amorphous SiO2 with 4.1 OH per nm², bis(ethylbenzene)molybdenum adsorbed on a full inhibitor layer of (dimethylamino)trimethylsilane (bound by SiMe3(NMe2) + H* → SiC3H9* + C2H7N; 2.8 per nm²), less one molecule per cell,, 1.45 nm² cell
functional: transition-state theory on optB88-vdW//r2SCAN+rVV10
remark: not checked against measurements; one patch of a glass that a learned potential made; the slab has a lower form; with estimated vibrations
Arrhenius activation energy of molecular desorption (250 °C): 1.06 eV
log10 of the rate constant of molecular desorption in s⁻¹ (150 °C): 5.8
log10 of the rate constant of molecular desorption in s⁻¹ (250 °C): 8.3
log10 of the rate constant of molecular desorption in s⁻¹ (350 °C): 9.9